{"formula": "amorphous ternary oxide containing gallium and zinc in a mole ratio of 1 to 1", "case": "Ga atom (bonded to 4 O; 3.59 Å from the defect) at interstitial H (charge -1; as H on metal; nearest metals Ga at 1.6 Å, Zn at 1.7 Å, Zn at 2.7 Å, Ga at 2.7 Å and Ga at 3.2 Å)", "xc": "LAK on r²SCAN geometries", "remark": "such values missed their lab check; a learned potential made the glass; usually not the lowest form at this charge; includes a lasting rearrangement of the glass", "⁷¹Ga quadrupole coupling constant (C_Q) [MHz]": -18.6}
{"formula": "amorphous ternary oxide containing indium and gallium in a mole ratio of 2 to 1", "case": "Ga atom (bonded to 4 O at 1.79 to 1.95 Å), defect-free, quenched sample 7", "xc": "r2SCAN", "remark": "such values missed their lab check; a learned potential made the glass", "⁷¹Ga quadrupole coupling constant (C_Q) [MHz]": 24.8, "electric-field-gradient (EFG) asymmetry η": 0.22}
{"formula": "amorphous ternary oxide containing gallium and zinc in a mole ratio of 5 to 1", "case": "Ga atom (bonded to 4 O; 3.50 Å from the defect) at an O vacancy (charge 0; the missing O was bonded to 2 Ga and 1 Zn; nearest metals Ga at 1.6 Å, Ga at 1.7 Å, Zn at 2.6 Å, Ga at 3.0 Å and Ga at 3.3 Å)", "xc": "HSE06 on r²SCAN geometries", "remark": "such values missed their lab check; a learned potential made the glass", "⁷¹Ga quadrupole coupling constant (C_Q) [MHz]": -8.0}
{"formula": "amorphous ternary oxide containing indium and gallium in a mole ratio of 1 to 2", "case": "Ga atom (bonded to 5 O; to 4 O without the defect; 2.97 Å from the defect) at an O vacancy with one H 3.6 Å away (charge -1; as H on metal; the missing O was bonded to 1 In and 2 Ga; the metals nearest to the vacant site are In at 1.5 Å, Ga at 1.7 Å, In at 2.5 Å, Ga at 3.0 Å and Ga at 3.3 Å)", "xc": "HSE06 on r²SCAN geometries", "remark": "such values missed their lab check; a learned potential made the glass; metals trap two of the electrons, and in HSE06 such forms are almost never as stable as charge +1", "⁷¹Ga quadrupole coupling constant (C_Q) [MHz]": -21.4}
{"formula": "amorphous In-Ga-Zn oxide (In:Ga:Zn = 1:4:1)", "case": "Ga atom (bonded to 5 O; to 4 O without the defect; 2.50 Å from the defect) at an O vacancy (charge +2; the missing O was bonded to 3 In and 1 Ga; nearest metals In at 2.4 Å, In at 2.5 Å, In at 2.5 Å, Ga at 2.5 Å and Ga at 3.2 Å)", "xc": "LAK on r²SCAN geometries", "remark": "such values missed their lab check; a learned potential made the glass; includes a lasting rearrangement of the glass", "⁷¹Ga quadrupole coupling constant (C_Q) [MHz]": 25.5}
{"formula": "amorphous ternary oxide containing indium and gallium in a mole ratio of 1 to 1", "case": "Ga atom (bonded to 4 O at 1.82 to 1.86 Å), defect-free, quenched sample 8", "xc": "r2SCAN", "remark": "such values missed their lab check; a learned potential made the glass", "⁷¹Ga quadrupole coupling constant (C_Q) [MHz]": 16.5, "electric-field-gradient (EFG) asymmetry η": 0.31}
{"formula": "amorphous indium gallium zinc oxide with an atomic ratio of In:Ga:Zn = 3:1:1", "case": "Ga atom (bonded to 5 O at 1.89 to 2.07 Å), defect-free, quenched sample 7", "xc": "HSE06 on r²SCAN geometries", "remark": "such values missed their lab check; a learned potential made the glass", "⁷¹Ga quadrupole coupling constant (C_Q) [MHz]": -15.4}
{"formula": "amorphous ternary oxide containing gallium and zinc in a mole ratio of 1 to 2", "case": "Ga atom (with a share of the trapped electrons; neighbours O at 1.83, 1.90 and 1.91 Å; nearest metal Ga at 2.48 Å; 1.43 Å from the defect) at an O vacancy (charge 0; the missing O was bonded to 3 Ga; nearest metals Ga at 1.4 Å, Ga at 1.7 Å, Ga at 2.4 Å, Zn at 3.4 Å and Zn at 3.7 Å)", "xc": "HSE06 on r²SCAN geometries", "remark": "such values missed their lab check; a learned potential made the glass; includes a lasting rearrangement of the glass", "⁷¹Ga quadrupole coupling constant (C_Q) [MHz]": -26.6, "electric-field-gradient (EFG) asymmetry η": 0.57}
{"formula": "amorphous InGaZnO4 of low density (5.24 g/cm³)", "case": "Ga atom (bonded to 4 O; 2.70 Å from the defect) at an O vacancy with one H 3.9 Å away (charge -1; as H on metal; the missing O was bonded to 2 In and 1 Ga; the metals nearest to the vacant site are In at 1.6 Å, In at 2.0 Å, In at 2.9 Å, In at 3.5 Å and Ga at 3.5 Å)", "xc": "HSE06 on r²SCAN geometries", "remark": "such values missed their lab check; a learned potential made the glass; metals trap two of the electrons, and in HSE06 such forms are almost never as stable as charge +1", "⁷¹Ga quadrupole coupling constant (C_Q) [MHz]": 9.3}
{"formula": "amorphous indium gallium zinc oxide with an atomic ratio of In:Ga:Zn = 1:3:6", "case": "Ga atom (bonded to 4 O; 2.60 Å from the defect) at interstitial H (charge -1; as a hydroxyl; nearest metals Zn at 2.3 Å, Zn at 2.4 Å, Ga at 2.6 Å, Zn at 2.6 Å and In at 3.0 Å)", "xc": "LAK on r²SCAN geometries", "remark": "such values missed their lab check; a learned potential made the glass; metals trap two of the electrons, and in HSE06 such forms are almost never as stable as charge +1; includes a lasting rearrangement of the glass", "⁷¹Ga quadrupole coupling constant (C_Q) [MHz]": 14.0}
{"formula": "amorphous In-Ga-Zn oxide (In:Ga:Zn = 2:3:1)", "case": "Ga atom (bonded to 4 O at 1.81 to 1.89 Å) (the 2nd highest in coupling of 3 such), defect-free, quenched sample 4", "xc": "HSE06 on r²SCAN geometries", "remark": "such values missed their lab check; a learned potential made the glass", "⁷¹Ga quadrupole coupling constant (C_Q) [MHz]": -19.3}
{"formula": "amorphous ternary oxide containing indium and gallium in a mole ratio of 1 to 5", "case": "Ga atom (bonded to 5 O; 3.07 Å from the defect) at interstitial H (charge -1; as a hydroxyl; nearest metals Ga at 2.2 Å, In at 2.6 Å, Ga at 2.8 Å, Ga at 2.8 Å and Ga at 3.1 Å)", "xc": "r2SCAN", "remark": "such values missed their lab check; a learned potential made the glass; metals trap two of the electrons, and in HSE06 such forms are almost never as stable as charge +1; includes a lasting rearrangement of the glass", "⁷¹Ga quadrupole coupling constant (C_Q) [MHz]": 14.3, "electric-field-gradient (EFG) asymmetry η": 0.77}
{"formula": "amorphous ternary oxide containing gallium and zinc in a mole ratio of 2 to 1", "case": "Ga atom (bonded to 5 O; to 4 O without the defect; 3.38 Å from the defect) at an O vacancy (charge +2; the missing O was bonded to 2 Ga and 1 Zn; nearest metals Ga at 1.9 Å, Ga at 2.2 Å, Zn at 2.5 Å, Ga at 3.4 Å and Ga at 3.5 Å)", "xc": "LAK on r²SCAN geometries", "remark": "such values missed their lab check; a learned potential made the glass", "⁷¹Ga quadrupole coupling constant (C_Q) [MHz]": 23.5}
{"formula": "amorphous Ga2O3 (a-Ga2O3)", "case": "Ga atom (bonded to 5 O; to 4 O without the defect; 3.73 Å from the defect) at an O vacancy holding one H (charge -1; as H on metal; the missing O was bonded to 3 Ga; nearest metals Ga at 1.6 Å, Ga at 1.9 Å, Ga at 2.1 Å, Ga at 3.2 Å and Ga at 3.4 Å)", "xc": "r2SCAN", "remark": "such values missed their lab check; a learned potential made the glass; metals trap two of the electrons", "⁷¹Ga quadrupole coupling constant (C_Q) [MHz]": -32.6, "electric-field-gradient (EFG) asymmetry η": 0.37}
{"formula": "amorphous indium gallium zinc oxide with an atomic ratio of In:Ga:Zn = 3:2:1", "case": "Ga atom (bonded to 5 O; 3.37 Å from the defect) at interstitial H (charge -1; as H on metal; nearest metals In at 1.8 Å, In at 2.2 Å, Zn at 2.8 Å, In at 3.2 Å and Ga at 3.4 Å)", "xc": "HSE06 on r²SCAN geometries", "remark": "such values missed their lab check; a learned potential made the glass; usually not the lowest form at this charge", "⁷¹Ga quadrupole coupling constant (C_Q) [MHz]": 23.5}
{"formula": "amorphous indium gallium zinc oxide with an atomic ratio of In:Ga:Zn = 1:2:1", "case": "Ga atom (bonded to 4 O; 3.38 Å from the defect) at interstitial H (charge +1; as a hydroxyl; nearest metals Zn at 2.4 Å, Ga at 2.4 Å, In at 2.6 Å, In at 2.6 Å and In at 2.7 Å)", "xc": "r2SCAN", "remark": "such values missed their lab check; a learned potential made the glass", "⁷¹Ga quadrupole coupling constant (C_Q) [MHz]": 16.8, "electric-field-gradient (EFG) asymmetry η": 0.07}
{"formula": "amorphous In-Ga-Zn oxide (In:Ga:Zn = 4:1:1)", "case": "Ga atom (bonded to 4 O; 3.36 Å from the defect) at an O vacancy holding two H (charge +2; as one H on metal and a hydroxyl; the missing O was bonded to 3 In and 1 Zn; nearest metals In at 2.1 Å, In at 2.3 Å, Zn at 2.3 Å, In at 2.6 Å and Ga at 3.3 Å)", "xc": "HSE06 on r²SCAN geometries", "remark": "such values missed their lab check; a learned potential made the glass; the sign means little, as η is near 1", "⁷¹Ga quadrupole coupling constant (C_Q) [MHz]": 18.0}